Simulation summary

ordered Ta₀.₅Nb₀.₅CoSi in P4̄m2, tetragonal, +1.5% equibiaxial strain in (001) by MACE-MPA-0 (machine-learned potential) → volume 15.4 Å^3/atom